Formula, Space group, Functional, Nearest neighbours (Cu–Zn) [Å], Nearest neighbours (Ti–Ag) [Å], Nearest neighbours (Ti–Cu) [Å]
cubic ZnAgCuTi, "F-43m, #216", DFT (r2SCAN), 2.67, 2.67, 2.67